RPBE on r2SCAN+rVV10 geometries predicts that a shorted FeCAP made of (001)-oriented Pca21 Hf0.5Zr0.5O2 and (100)-oriented, oxygen-terminated RuO2 electrodes (8 cation planes thick, ordered alloy, rutile RuO2 strained to fit the film, abrupt single-domain model, polarization counted from cubic fluorite, with 1/2 O removed and 1/2 F added for each outermost cation at its top interface, polarized away from the top interface) (remark: not checked against measurements; an energy is sensitive to spin; the reference film became distorted at an interface; includes any change in the interface's reconstruction) has an energy change from the stoichiometric interface (relative to O2 and F2 at 0 K, uncorrected) of -1.72 eV per O replaced.

RPBE on r2SCAN+rVV10 geometries predicts that an MFM capacitor at V = 0 (film: Pca21 ZrO2 (001), both electrodes: W (110)) (8-cation-layer film, bcc W coherently strained to the film, atomically sharp interfaces, monodomain, polarization referenced to cubic fluorite, top interface: −1/2 O and +1/2 N per outermost cation, polarization toward the top interface) (remark: not checked against measurements; includes any change in the interface's reconstruction) has an energy change from the stoichiometric interface (relative to O2 and N2 at 0 K, uncorrected) of 1.95 eV per O replaced.